Al2 B4 Li1 in No. 71 was studied in r2SCAN meta-GGA, where its calculated density equals 2.66 g/cm^3, its cohesive energy Ec equals 4.97 eV per atom and its density of states at the Fermi level equals 0.117 per eV per atom.
I3 Rh1 in No. 12 was studied in r2SCAN+rVV10, where its calculated density equals 6.17 g/cm^3, its energy above the lowest-energy combination of other phases equals -236 meV atom⁻¹ and its cohesive energy Ec equals 2.90 eV per atom. Measurements on it find a density of 6.4 g/cm³.
Cs3 O8 Ta1 in No. 121 was studied in r2SCAN meta-GGA, where its calculated density equals 5.13 g/cm^3, its energy above the lowest-energy combination of other phases equals 94 meV atom⁻¹ and its cohesive energy Ec equals 4.30 eV per atom.
Au1 Cs1 S2 in No. 127 was studied in r2SCAN+rVV10, where its calculated density equals 5.75 g/cm^3, its energy above the lowest-energy combination of other phases equals -11 meV atom⁻¹ and its cohesive energy Ec equals 3.40 eV per atom.
Within r2SCAN+rVV10, Ge1 La1 Sc1 in No. 139 is found to have a calculated density of 5.51 g/cm^3, an energy above the lowest-energy combination of other phases of -37 meV atom⁻¹, a cohesive energy Ec of 5.01 eV per atom and a density of states at the Fermi level of 0.51 per eV per atom.
Within r2SCAN+rVV10, ThAsTe in I4/mmm is found to have a calculated density of 8.85 g/cm^3, an energy above the lowest-energy combination of other phases of -53 meV atom⁻¹, a cohesive energy Ec of 5.36 eV per atom and a density of states at the Fermi level of 0.27 per eV per atom.
Within r2SCAN+rVV10, RbBr3 in Cmcm is found to have a calculated density of 3.77 g/cm^3, an energy above the lowest-energy combination of other phases of 29 meV atom⁻¹ and a cohesive energy Ec of 2.35 eV per atom.
Bi2 Cs2 O6 Zr1 in No. 166 was studied in r2SCAN meta-GGA, where its calculated density equals 6.26 g/cm^3, its energy above the lowest-energy combination of other phases equals 85 meV atom⁻¹ and its cohesive energy Ec equals 4.60 eV per atom.
Ba2 Mg6 Y5 in No. 139 was studied in r2SCAN meta-GGA, where its calculated density equals 3.48 g/cm^3, its energy above the lowest-energy combination of other phases equals 42 meV atom⁻¹, its cohesive energy Ec equals 2.74 eV per atom and its density of states at the Fermi level equals 0.93 per eV per atom.
Within r2SCAN meta-GGA, Sr2Mg7As6 in R-3 is found to have a calculated density of 3.69 g/cm^3, an energy above the lowest-energy combination of other phases of 35 meV atom⁻¹ and a cohesive energy Ec of 3.19 eV per atom.
Within r2SCAN meta-GGA, Ag3 Cs3 P2 in No. 166 is found to have a calculated density of 5.11 g/cm^3, an energy above the lowest-energy combination of other phases of -54 meV atom⁻¹ and a cohesive energy Ec of 2.59 eV per atom.
Cs1 Nb1 O3 in No. 12 was studied in r2SCAN meta-GGA, where its calculated density equals 5.11 g/cm^3, its energy above the lowest-energy combination of other phases equals 29 meV atom⁻¹ and its cohesive energy Ec equals 5.83 eV per atom.